Calculated properties

Q: What does Boltzmann equation in PET-MAD, on a structure that the potential relaxed and DFT didn't give for Si₃P₄ (C2/m) (temperature: 300)?
A: The average phonon thermal conductivity at room temperature from Boltzmann transport with an ML potential is 29.68 W/m-K, the largest eigenvalue of the κl tensor at room temperature (MLIP + BTE) is 59.01 W/m-K, the MLIP-BTE phonon thermal conductivity at room temperature, minimised over all directions is 8.94 W/m-K, the ratio of maximum to minimum directional lattice thermal conductivity at room temperature from the Boltzmann transport equation with a machine learning interatomic potential is 6.60, the isotopically pure mean κL at room temperature (MLIP, BTE) is 30.02 W/m-K and the mean relative phonon linewidth at room temperature (BTE, machine-learning potential) is 0.43 %.

Task: estimate the r²SCAN result for Ta₃Ge₂ (P4/mbm).
Answer: compression modulus 204 GPa

Q: What does r²SCAN give for NaLa₃O₄ (Pm3̄m)?
A: The lowest principal plasma energy is 4.80 eV, the plasma frequency anisotropy ωp,mid/ωp,max along the principal axes is 1, the solar absorptance of a flat surface is 41 %, the daylight transmittance at a film thickness of 10 nm is 91 %, the −ε1/ε2 at 633 nm is 1.84 and the 633 nm reflectivity is 66 %.

Q: What does r2SCAN+rVV10 give for Li₄ZnP₂ (R3m)?
A: The formation energy per atom is -0.7 eV per atom.

Task: estimate the strained cells' levels (r2SCAN, without spin-orbit coupling) result for Mg₃CdSb₈ (C222) (temperature: 600, bands: hse06, carriers: holes, doping: 19).
Answer: valence-band deformation potential 1.5 eV

Q: What does G0W0 with spin-orbit coupling give for NaSrVSiO₆ (F4̄3m)?
A: The calculated band gap is 2.1 eV.

Task: estimate the r2SCAN+rVV10 result for the (010) surface of Ag3CuSi2Te6 (P1).
Answer: surface energy γ 0.4 J/m²

Task: estimate the PBEsol result for Ni₃GaGe₂ (P6/mmm).
Answer: volume per atom 14 A^3/atom